| crystal | symmetry | functional | calculated band gap [eV] |
|---|---|---|---|
| Ge₅Si | No. 164 | TASK | 0.6 |